First-principles data

Co2Ge2Ni in #156 by PET-OMat-S (machine-learned potential) → ΔH_f -0.16 eV/atom
In2Ga5P4As3 in Cm by DFT-PBEsol → ΔH_f -0.30 eV/atom